DFT results

With r²SCAN+rVV10, we obtain for the band of the O-H stretch of OH bonded to Ru and Si (one mode per cell) at the reacting site before the step O-Ru(C5H5)* + H2O + H2O → O-Ru(OH)* + CpH + H2O (earlier: RuCp2 binds at O-H and loses Cp as CpH) on OH-terminated α-cristobalite SiO₂(101) with 4.9 single Si-OH groups per nm² (in-plane cell area of 1.6 nm²) an avg. bond length (stretching bonds) of 0.963 angstrom and a Cartesian spring constant between the bonded atoms along the internuclear axis of 48.7 eV/Å².